Computed values

PET-OMAD-S+D3(BJ) (machine-learned potential) gives tetragonal AuAlI4 [#82] a cell volume per atom of 33 A^3/atom.

hybrid DFT (HSE06) gives tetragonal TaRh4Al5 [#123] (lattice fixed to that of TaNi4Al5) a near-Fermi-level density of states (DOS, window half-width ≈ 0.2 eV) of 0.221 states/eV per atom.

hybrid DFT (HSE06) predicts that orthorhombic CaAg3Si2 [#65] has a lowest q = 0 optical phonon frequency ν_opt (minus sign if imaginary) of 51.08 cm-1.

vdW-DF2 predicts that Ca2SrCl6 [P-62m] has a lowest q = 0 optical phonon frequency ν_opt (minus sign if imaginary) of -83.53 cm-1.

optB88-vdW predicts that CaPdCuGa2 [I-4m2] has a near-Fermi-level density of states (DOS, window half-width ≈ 0.2 eV) of 0.451 states/eV per atom.

hybrid DFT (HSE06) gives hexagonal Mo4SnPN2 [#187] a cell volume per atom of 14 A^3/atom.

DFT (r2SCAN) gives orthorhombic SnPbSi [#44] (lattice fixed to that of SnGeSi) a lowest q = 0 optical phonon frequency ν_opt (minus sign if imaginary) of -58.09 cm-1.

PET-OMat-S+D3(BJ) (machine-learned potential) gives CdPSeS2 [C2/m] a formation enthalpy of -0.4 eV atom⁻¹.